Simulation summary

We ran GLLB-SC on Sr₂Li₂STeF₂ [No. 99] and found that its electron effective mass m* is 0.50 m₀.